tetragonal BeMnSiO₄ in I4̄, tetragonal
functional: r²SCAN+U
ρ: 3.46 g/cm3
ΔE vs. competing phases: 11 meV/atom

hexagonal intermetallic FeIr₃ in P6₃/mmc, hexagonal
functional: r²SCAN with spin-orbit coupling in second variation
orbital magnetic moment of the most magnetic atom (r2SCAN): 0.087 Bohr magnetons

orthorhombic Li₂VCl₄ (lithium vanadium chloride) in Imma, orthorhombic
functional: r²SCAN+U
total magnetic moment per atom: 0.00 Bohr magnetons per atom

orthorhombic LaIrSi₂ (lanthanum iridium silicide) in Cmcm, orthorhombic
functional: DFT-r2SCAN
ρ: 8.26 g/cm3
ΔE vs. competing phases: -5 meV/atom
cohesive energy per atom: 6.11 eV per atom
Fermi-level density of states: 0.46 per eV per atom

Li3Mg2Hg in P3m1
functional: DFT-r2SCAN
cell volume per atom: 18.8 Å3/atom

triclinic ordered In₀.₅Al₁.₅Te₃ in P1, triclinic
functional: DFT-r2SCAN
heat of formation: -0.52 eV per atom

CoBe4N in C2/m
functional: DFT-r2SCAN
maximum local magnetic moment: 0.55 Bohr magnetons
saturation magnetisation μ_0M_s: 0.00 T
unsigned degree of spin polarisation at E_F: 0.0 %
energetic preference for ferromagnetism over the lowest-lying alternative ordering: -10 meV per magnetic atom

orthorhombic MnSeO₃ in Ima2, orthorhombic
functional: r²SCAN+U
calculated minimum direct band gap: 3.65 eV

cubic Ba₂BiFeO₆ (barium bismuth iron oxide) in Fm3̄m, cubic
functional: r²SCAN+U
total magnetic moment per atom: 0.00 Bohr magnetons per atom

trigonal LiTiP₂S₆ in P312, trigonal
functional: r²SCAN+rVV10
maximum local magnetic moment: 0.75 Bohr magnetons
saturation magnetisation μ_0M_s: 0.00 T
energetic preference for ferromagnetism over the lowest-lying alternative ordering: -1 meV per magnetic atom

orthorhombic CsCdAlTe₃ (cesium cadmium aluminum telluride) in C222₁, orthorhombic
functional: DFT-r2SCAN
cell volume per atom: 39.8 Å3/atom

monoclinic LiMnN (lithium manganese nitride) in P2₁/c, monoclinic
functional: DFT-r2SCAN
ρ: 4.10 g/cm3
cohesive energy per atom: 3.79 eV per atom
Fermi-level density of states: 0.06 per eV per atom

RbMn2CuP2 in P4/nmm
functional: r²SCAN+rVV10
ρ: 4.66 g/cm3
cohesive energy per atom: 3.65 eV per atom

cubic Mg₃FeS₄ (magnesium iron sulfide) in Pm3̄m, cubic
functional: DFT-r2SCAN
ρ: 3.12 g/cm3
cohesive energy per atom: 4.02 eV per atom

MnSnO3 in R3c
functional: r²SCAN+rVV10
heat of formation: -1.93 eV per atom

antiperovskite Rb₃AuO in Pm3̄m, cubic
functional: DFT-r2SCAN
bulk modulus B: 19 GPa

tetragonal Li₄Ge (lithium germanide) in I4/m, tetragonal
functional: DFT-r2SCAN
heat of formation: -0.33 eV per atom

Na4(BO3)Cl in P-6m2
functional: DFT-PBE
heat of formation: -1.80 eV per atom

monoclinic Pb₂CuO₂Br in C2/m, monoclinic
functional: r²SCAN+rVV10
total magnetic moment per atom: 0.00 Bohr magnetons per atom

NaCu3O2 in Ibam
functional: DFT-PBE
cell volume per atom: 13.3 Å3/atom

ScPaF8 in P4/mcc
functional: r²SCAN+rVV10
ρ: 5.97 g/cm3
ΔE vs. competing phases: 18 meV/atom
cohesive energy per atom: 5.93 eV per atom

rhombohedral BaZn(CO₃)₂ in R3̄, rhombohedral
functional: PBE0
calculated minimum direct band gap: 6.76 eV
ρ: 4.27 g/cm3
ΔE vs. competing phases: 21 meV/atom

trigonal Na₂Mg₇C₁₈Cl₁₆ in P3̄m1, trigonal
functional: r²SCAN+rVV10
cell volume per atom: 17.1 Å3/atom

NaAs in P21/c
functional: DFT-r2SCAN
total magnetic moment per atom: 0.00 Bohr magnetons per atom